{"formula": "diamond cubic Si", "case": "vanadium at a substitutional site, RTA at 300 K, q = -1, S = 2/2, n_def = 1×10²⁰ cm⁻³, without phonon–carrier scattering", "xc": "PBEsol (partly with r2SCAN force constants) + T-matrix and Boltzmann transport", "remark": "the same calculation in r2SCAN missed its lab check on dopants that give free carriers; leaves out scattering by the defect's spin or reorientation; from a small supercell, whose images affect the defect strongly", "upper cutoff frequency for 50% of the cumulative phonon thermal conductivity [THz]": 1.4, "phonon MFP at 50% thermal conductivity accumulation [nm]": 1500}
{"formula": "alpha-quartz SiO2", "case": "Se at the O position, μ_tot(q = -1) = 1 μB, μ_tot(q = -2) = 0 μB, q = -1 in a metastable atomic configuration", "xc": "HISS", "remark": "one charge is never the lowest (negative U); such values missed their lab check", "PL FWHM (0 K, electron capture, initial charge -1) [eV]": 0.56, "PL FWHM (0 K, hole capture, initial charge -2) [eV]": 0.55}
{"formula": "supported Pt_5 cluster on bare GaN(10-10)", "case": "most stable configuration found, no reaction with the surface", "xc": "PBEsol", "remark": "the same calculation in r2SCAN+rVV10 missed its lab check; a larger cell may hold a lower, longer shape", "E_b/n relative to isolated adatoms (positive = attractive) [eV]": 0.90, "energy to remove one atom from the cluster as an isolated adatom [eV]": 1.26, "E_form per atom (vs. bulk metal) [eV]": 1.28, "splitting energy into 3-atom + 2-atom adsorbed clusters [eV]": 2.15}
{"formula": "lone H ad-atom on Mo(110)", "xc": "transition-state theory on r2SCAN+rVV10", "remark": "this method missed its lab check on barriers; only a scale, as the barrier is under 3 kT", "jump rate per path along the easiest diffusion direction at 250 °C [s⁻¹]": 1.4e+12, "jump rate per path along the easiest diffusion direction at 400 °C [s⁻¹]": 2.4e+12}
{"formula": "monoclinic HfO2", "sg": "P2_1/c", "case": "Ir interstitial, μ_tot(q = 0) = 1 μB, μ_tot(q = -1) = 0 μB, q = -1 in a metastable atomic configuration", "xc": "r2SCAN + one-dimensional multiphonon theory with HSE06 coupling", "remark": "one charge is never the lowest (negative U); from an extrapolated curve; near or past the s-wave limit, so it only shows fast capture; such values missed their lab check badly, and real capture can be far faster", "electron-capture cross section of the 0 charge state at 300 K, direct multiphonon process [cm²]": 8.2e-14}
{"formula": "amorphous In-Ga-Zn-O (In:Ga:Zn = 3:1:2)", "case": "O atom (neighbours Zn at 1.90 Å (which has 4 O), Zn at 1.92 Å (4 O), Zn at 1.93 Å (4 O), In at 2.25 Å (5 O); 2.66 Å from the defect) at interstitial H (charge -1; as H on metal; nearest metals In at 1.8 Å, Ga at 2.2 Å, Zn at 2.3 Å, In at 3.1 Å and In at 3.3 Å)", "xc": "HSE06 ΔSCF on r2SCAN geometries", "remark": "not checked against measurements; a learned potential made the glass; usually not the lowest form at this charge; without the cell's charged background, about 0.2 eV higher per unit of positive charge", "ΔBE(O 1s) relative to the O mean in the defect-free film [eV]": -0.32}
{"formula": "cation–anion codoped Pca2₁ Hf0.5Zr0.5O2 (Ga on 6.25% of cation sites, F on 3.12% of anion sites)", "case": "fully relaxed (zero stress), one Hf15Zr15Ga2O62F2 SQS realization, single ferroelectric domain, Voigt axes 1 ∥ long lattice vector and 3 ∥ P counted from fluorite", "xc": "r2SCAN", "remark": "not checked against measurements", "piezoelectric strain constant d33 [pm/V]": -1.6, "piezoelectric strain constant d31 [pm/V]": -6.4, "piezoelectric strain constant d32 [pm/V]": -2.0, "piezoelectric strain constant d15 [pm/V]": -7.2, "piezoelectric strain constant d24 [pm/V]": 9.0, "d33,f with in-plane substrate clamping, along c [pm/V]": -3.75}
{"formula": "gaseous Nb(NtBu)F2", "case": "name: (tert-butylimido)difluoroniobium", "xc": "ωB97M-V//ωB97X-D3(BJ)", "remark": "not checked against measurements", "vertical ionisation energy (VIE) [eV]": 8.04, "adiabatic ionisation potential (AIP) [eV]": 7.67, "vertical electron affinity EA_v [eV]": 1.17, "adiabatic electron affinity E_ea [eV]": 1.29, "vertical detachment energy (VDE) of the anion [eV]": 1.33}
{"formula": "amorphous Al2O3 surface bearing 7.2 OH groups per nm²", "case": "reaction MoF6 → MoF5* + F* at a full inhibitor layer of bis(dimethylamino)dimethylsilane (bound by SiMe2(NMe2)2 + H* → SiC4H12N* + C2H7N; 1.8 per nm²), 1.11 nm² slab cell, gas phase at 10 Pa", "xc": "transition-state theory on optB88-vdW//r2SCAN+rVV10", "remark": "not checked against measurements; from a constrained structure, not a true saddle; in the adsorbed product the ligand only bridges to the surface; one patch of a glass that a learned potential made; other bonds change too; the slab has a lower form; the top may be a constrained point on the way into the layer; with estimated vibrations", "log k_b (base 10, backward reaction, s⁻¹) at 400 °C": -0.4}
{"formula": "SiH3(NEt2) adsorbed on bare Ge(100), with buckled dimers (p(2×2))", "case": "coverage 0.78 per nm², intact", "xc": "r2SCAN+rVV10", "remark": "this method missed its lab check", "E_ad (negative values indicate attraction to the surface) [eV]": -1.41}
{"formula": "clean Cu(111)", "case": "ordered monolayer of the sulfonic acid C10H5F17O3S (R-SO3H → RSO3* + ½ H2, R = 1H,1H,2H,2H-perfluorodecyl)", "xc": "rev-vdW-DF2", "remark": "this kind of calculation missed its lab check", "packing density with the lowest energy per molecule among 2.6, 3.04 and 3.64 [molecules/nm²]": 3.64}
{"formula": "RuF3 adsorbed on Ru(0001)", "xc": "detailed balance with unit sticking on rev-vdW-DF2", "remark": "this method missed its lab check on binding energies; some starts fell apart, so it may be short-lived", "log10(k_d/s⁻¹) for desorption at 200 °C": -28.6, "log10(k_d/s⁻¹) for desorption at 300 °C": -20.3, "log10(k_d/s⁻¹) for desorption at 400 °C": -14.5}
{"formula": "4H-SiC", "case": "Sc–C defect pair (Sc_Si–C_i), 4H polytype, charge -1, Cs symmetry, local vibrational mode: the highest of 3, mainly a stretch of C-C", "xc": "HSE06 at r2SCAN's lattice", "harmonic vibrational frequency [cm⁻¹]": 1539}
{"formula": "a-InGaZnO4 at a low density of 5.53 g/cm³", "case": "nearest metal to an H on metal at interstitial H (charge -1)", "xc": "HSE06 ΔSCF on r2SCAN geometries", "remark": "not checked against measurements; a learned potential made the glass; without the cell's charged background, about 0.2 eV higher per unit of positive charge; most sites include a lasting rearrangement of the glass; most sites probably have a lower form", "Ga 2p binding energy minus its mean value in the defect-free film (averaged over 7 Ga sites) [eV]": -0.22, "min. ΔBE(Ga 2p) (7 Ga sites, vs. mean Ga BE of the defect-free film) [eV]": -0.47, "ΔBE(Ga 2p) relative to the Ga mean in the defect-free film (max of 7 Ga sites) [eV]": 0.16, "site-averaged gallium 2p core-electron binding energy shift (ΔCEBE) for the 3 sites bonded to 3 oxygen and 1 hydrogen atoms, relative to the gallium mean in the defect-free film [eV]": -0.18, "site-averaged gallium 2p core-electron binding energy shift (ΔCEBE) for the 4 sites bonded to 4 oxygen and 1 hydrogen atoms, relative to the gallium mean in the defect-free film [eV]": -0.25}
{"formula": "layer of SiO2 on top of Si3N4", "case": "N atom (bonded to 4 Si at 1.79 to 1.83 Å; 1.8 Å from the defect's centre; 5.6 Å into the amorphous Si3N4 from the interface) at a Si dangling bond (backed by three N) (charge +1; 6.4 Å into the amorphous Si3N4 from the interface) in a stack", "xc": "HSE06 ΔSCF", "remark": "atoms' shifts narrowly missed their lab check; one small model of the interface", "N 1s chemical shift from the average binding energy in the bulk-like region of the amorphous Si3N4 in the absence of the defect [eV]": 1.99}
{"formula": "reaction Al(N(CH3)2)(Cp)* → Al(Cp)* + N(CH3)2* on Al-terminated RuAl(100)", "xc": "rev-vdW-DF2", "remark": "this method missed its lab check", "energy barrier for the surface reaction from the adsorbed initial state [eV]": 1.03}
{"formula": "fcc copper (111) junction with a 4-atomic-plane hcp rhenium (0001) liner", "case": "bottom layer first, near-coincidence cell with 16, 13 and 16 surface unit cells, strain no more than 1.1%, twist angles between neighbouring crystals' close-packed directions θ_1 = 14°, θ_2 = 14°, parallel lead orientations (no twin)", "xc": "RPBE", "remark": "the same calculation in r2SCAN missed its lab check; an idealized interface", "Dupré work of adhesion of the Re/upper Cu interface [J/m2]": 2.59}
{"formula": "the aqueous cleavage of the Nb-O bond of NbO(OH)2-ONbO(OH)2 (a cluster model of Nb2O5) by acid hydrolysis with H3O⁺", "case": "3 further explicit waters, etchant at 1 mol/L, hydrolysis", "xc": "LC-ωPBE-D3(BJ)/SMD//B3LYP-D4", "remark": "this method missed its lab check; rough, as its top isn't a saddle; the metal has fewer neighbors than in many solids, so may react far more easily than its film; the metal may hold too few waters; ωB97M-V's barriers on metals are below measured ones; forms with a further bridge, which can be much lower, were left out", "Gibbs energy of activation at 25 °C taken as the largest increase from the reactants or any preceding minimum [kJ/mol]": 49.7, "log10(k_Eyring/s⁻¹) per bond at 25 °C with 1 mol/L etchant": 4.1}
{"formula": "Ge-doped InAs (F-43m, 5.6×10²⁰ cm⁻³, 3.12% of In sites substituted)", "case": "periodic dopant array, charge state q = 0, cell fixed to the undoped r2SCAN+rVV10 lattice, no SOC", "xc": "LAK on r2SCAN geometries", "remark": "the same calculation in HSE06 missed its lab check", "shift of the absorption onset to higher energy on filling the rigid bands of the undoped host with as many electrons [eV]": 1.291, "Drude effective mass of the dopant-free host with as many conduction electrons, modelled with rigid bands [m₀]": 0.251, "unscreened plasma energy E_p for an equal density of conduction electrons in the frozen band structure of the undoped crystal [eV]": 1.75}
{"formula": "C2H5_ads → CH3CH_ads + H_ads on silicon-terminated Mo5Si3(110)", "xc": "RPBE//rev-vdW-DF2", "remark": "not checked against measurements", "reaction energy E_rxn, non-interacting separate adsorbates [eV]": 0.00}
{"formula": "gas-phase fragmentation of ScCl3(AsH3)⁺ to Cl⁺ and neutral ScCl2(AsH3)", "xc": "ωB97M-V//ωB97X-D3(BJ)", "remark": "not checked against measurements", "ΔE_diss(0 K) [eV]": 8.25}
{"formula": "gaseous MoClBr3⁻", "case": "quartet, anion of: tribromochloromolybdenum", "xc": "ωB97X-D3(BJ)", "internuclear separation R(Mo–Cl) [Å]": 2.294, "shortest centre–ligand Mo–Br bond distance [Å]": 2.439, "maximum centre-to-ligand Mo–Br distance [Å]": 2.504, "min ∠Br-Mo-Br [deg]": 100, "largest ∠Br–Mo–Br [deg]": 142, "minimum Br-Mo-Cl angle [deg]": 100}
{"formula": "nitrided SiO2 on Si0.75Ge0.25(110) strained to Si", "case": "N atom (bonded to 3 Si at 1.73 to 1.74 Å; 2.7 Å into the amorphous SiO2 from the interface) in a stack", "xc": "r2SCAN ΔSCF on HSE06 geometries", "remark": "atoms' shifts narrowly missed their lab check; one small model of the interface", "N 1s XPS binding energy from the valence-band edge of Si0.75Ge0.25, calibrated with one measured peak [eV]": 398.09}
{"formula": "amorphous In-Zn oxide (In:Zn = 1:5)", "case": "Zn atom (bonded to 4 O; 3.56 Å from the defect) at an O vacancy (charge +2; the missing O was bonded to 4 Zn; nearest metals Zn at 1.9 Å, Zn at 2.3 Å, Zn at 2.3 Å, Zn at 2.6 Å and Zn at 3.1 Å)", "xc": "r2SCAN", "remark": "such values missed their lab check; a learned potential made the glass", "zinc-67 quadrupolar coupling C_Q [MHz]": -16.7, "η (EFG)": 0.88}
{"formula": "fluorine interstitial (F_i) in amorphous In2O3", "case": "site of a twofold-coordinated fluoride anion at charge -1, F–In distances of 2.15 and 2.17 Å, Fermi energy at the conduction band edge, with respect to ½F2", "xc": "r2SCAN", "remark": "a learned potential made the glass; not checked against measurements; one site in one model", "E^f (q = -1) [eV]": -2.63}
{"formula": "one Al atom on a suspended 1H-MoS2 monolayer having a single upper-face S vacancy, with 6% biaxial tensile strain", "xc": "rev-vdW-DF2 on r2SCAN+rVV10 geometries", "remark": "not checked against measurements; from below, a trap on the path costs more to leave; assumes that the spin changes freely", "ΔE‡ for downward passage through the sheet, relative to the landing site on the upper face [eV]": 2.68, "energy barrier for penetration through the sheet from below, measured from the landing site [eV]": 1.50}
{"formula": "Al", "sg": "Fm-3m", "case": "unsupported (111) film with a thickness of 0.69 nm, made, thickness: 3 atomic layers, top-side adsorbate: ordered Cl at 7.3 atoms/nm², temperature: 300 K, transport direction: [10-1]", "xc": "r2SCAN", "remark": "not checked against measurements; partly reconstructed from the ideal cut; the adsorbed atoms are so close that they probably repel and overlap", "width-normalised ballistic conductance for a chemical potential shift of -0.2 eV [G₀/nm]": 12.4, "width-normalised ballistic conductance for a chemical potential shift of -0.1 eV [G₀/nm]": 12.7, "width-normalised ballistic conductance for a chemical potential shift of +0.1 eV [G₀/nm]": 13.5, "width-normalised ballistic conductance for a chemical potential shift of +0.2 eV [G₀/nm]": 13.7}
{"formula": "lone Mo ad-atom on Rh(111)", "case": "adsorbed without reacting with the surface", "xc": "PBEsol", "remark": "the same calculation in r2SCAN+rVV10 missed its lab check", "adatom adsorption energy vs. free atom, sign chosen so that positive means bound [eV]": 5.67}
{"formula": "tetragonal BaTiO3", "sg": "P4mm", "case": "N on O's site, on the 2c site with 2 Ti neighbours at a mean 1.99 Å", "xc": "r2SCAN with HSE06 band edges", "remark": "the perfect host is probably unstable at 0 K; an unsure finite-size correction; the host's gap is unsure; this method missed its lab check", "charge-state transition level (5+/4+) referenced to the VBM [eV]": 0.48, "charge-state transition level (5+/4+) under the CBM [eV]": 2.83}
{"formula": "beta-Si3N4", "case": "C–C defect pair (C_Si–C_Si), charge -4, C1 but nearly Cs symmetry, local vibrational mode: the 2nd highest of 5 found about its light atoms", "xc": "HSE06 at r2SCAN's lattice", "remark": "the structure may be metastable in r2SCAN; further local modes may be missing", "harmonic vibrational frequency [cm⁻¹]": 1479}
{"formula": "Ga2O3 with an amorphous structure", "case": "O atom (bonded to 3 Ga; 3.40 Å from the defect) at an O vacancy holding one H (charge +1; as H on metal; the missing O was bonded to 3 Ga; nearest metals Ga at 1.9 Å, Ga at 2.2 Å, Ga at 2.3 Å, Ga at 3.3 Å and Ga at 3.7 Å)", "xc": "LAK on r2SCAN geometries", "remark": "such values missed their lab check; a learned potential made the glass", "¹⁷O quadrupolar coupling constant C_Q [MHz]": 4.61}
{"formula": "Nd-doped monoclinic ZrO2 (P21/c) with Nd on 6.25% of cation sites and charge-compensating vacancies on 1.56% of O sites", "case": "+2% biaxial strain relative to the polar phase's (001) plane, lowest-energy orientation for this phase, one Zr30Nd2O63 SQS cell", "xc": "LDA", "remark": "not checked against measurements", "pseudocubic short-axis length [Å]": 5.137, "intermediate pseudo-cubic cell parameter [Å]": 5.140, "longest pseudocubic lattice constant [Å]": 5.339}